DFT results

crystal, case, functional, remark, result
rock-salt MgO, Pt_i, DD-RSH-CAM, "a lower state may be missing; the guest may have taken a host atom's site; spin-orbit coupling matters here, and is left out; less sure for a partly filled d or f shell; the host's gap may be too wide; this method missed its lab check", transition level ε(4+/2+) measured from the VBM 1.96 eV; transition level ε(4+/2+) measured down from the CBM 6.57 eV
α-quartz SiO2, "P_Si-H_i, charge +1, spin 1/2, about C1 symmetry, nucleus: P with 3 O at 1.51 to 1.55 Å, part of the defect and with the most spin", PBEsol on HSE06 geometries, this charge is never the stable one, spin density integrated over the atom's Voronoi cell 0.567 electrons
wurtzite GaN, "B_Ga-B_Ga, minimum-energy configuration at every charge state", DD-r²SCAN, the pair may not be bound; not checked against measurements, "relaxation volume ΔV_rel of the 0 charge state -25.4 Å^3; dE_f/dε for biaxial strain in the (001) plane, tension positive, q = 0 511 meV/%; dE_f/dε for uniaxial stress ∥ [100] (ε > 0 in tension, q = 0, min. over orientations) 171 meV/%; dE_f/dε for uniaxial stress ∥ [100] (ε > 0 in tension, q = 0, max. over orientations) 173 meV/%"
Ti-doped 2H-MoS2 monolayer (free-standing) with Ti replacing Mo and a neighbouring adsorbed H atom, -, r²SCAN+rVV10 + spin-orbit coupling, the same atoms are lower as another defect; such values missed their lab check, transition level ε(+/0) measured from the VBM -0.19 eV; transition level ε(+/0) measured down from the CBM 1.92 eV; (+1/0) transition level referenced to vacuum -6.31 eV; transition level ε(0/-) measured from the VBM 0.71 eV; transition level ε(0/-) measured down from the CBM 1.02 eV; (0/-1) transition level referenced to vacuum -5.42 eV